DFT results

crystal	symmetry	system	method	electron affinity [eV]
GaAl3N4	Pmn21	(100) surface, 7.8 Å film	PBE0@PBE	2.53